DFT results

1. IrNiCuAl3 (P4mm): v2-sregTM average DOS within approximately ±0.4 eV of the Fermi level 0.259 states/eV per atom
2. geikielite (MgTiO3) (R-3, #148), (10-11) facet, film thickness 16.7 Å: hybrid DFT (HSE06) ionization energy 7.27 eV
3. Pd5SnSi (P4/mmm, #123), neutral palladium vacancy (12-fold site), 28-atom supercell, referenced to the pure elements: r2SCAN+rVV10 formation energy 1.32 eV
4. Hf3S3Se2Te (P3m1, #156), neutral selenium-on-tellurium antisite, 36 atoms/cell: r2SCAN+D3(BJ) average DOS within approximately ±0.4 eV of the Fermi level 0.128 states/eV per atom
5. Ti2MoGe2(100) surface (P4/mbm, #127), film thickness 13.2 Å: DFT (PBEsol) specific surface energy 2.40 J/m^2
6. Nb2RuAl3(10-10) surface (P63/mmc, #194), film thickness 13.4 Å: DFT (r2SCAN) specific surface energy 1.90 J/m^2
7. La3ZnN (R-3c, #167): SevenNet-l3i5 (machine-learned potential) (remark: without LO-TO splitting) highest phonon wavenumber at q = 0 (without LO–TO splitting) 326 1/cm
8. LaPdIn4(110) surface (Cmcm, #63), film thickness 8.8 Å: hybrid DFT (HSE06) (remark: doubtful: it includes the strain energy of another functional's geometry) specific surface energy 0.96 J/m^2